Calculated properties

Q: What does DFT (r2SCAN) give for Br bound to the Zr vacancy in cubic zirconium(III) nitride (ZrN) in Fm3̄m, no. 225 (Br coordinated by 6 N and 4 Zr)?
A: The Br vibrational energy ħω (lowest of three modes, frozen host lattice) is 23 meV, the intermediate ħω of the three localized Br modes in a rigid host lattice is 23 meV and the energy of the highest of the three local vibrational modes of Br in a frozen host lattice is 29 meV.

Q: What does DFT (r2SCAN) give for Brᵢ in orthorhombic rhodium monosilicide (RhSi) in Pnma, no. 62 (another low-energy configuration, substitutional Br on the Si sublattice with the ejected Si left off-lattice, Br with 6 Rh and 3 Si neighbors and 0.09 Å from the closest Si site of the perfect crystal)?
A: The Br vibrational energy ħω (lowest of three modes, frozen host lattice) is 19 meV, the intermediate ħω of the three localized Br modes in a rigid host lattice is 23 meV and the energy of the highest of the three local vibrational modes of Br in a frozen host lattice is 23 meV.

Task: estimate the DFT (r2SCAN) result for Brᵢ diffusion in tetragonal intermetallic Ru₂Al₃ in I4/mmm, no. 139 (at the top of the highest barrier on the 3D diffusion pathway, 4 Al and 2 Ru neighboring Br).
Answer: lower vibrational energy ħω of Br perpendicular to the migration path (host atoms fixed) 35 meV and upper local-mode energy ħω_⊥ of bromine transverse to the path (frozen host) 43 meV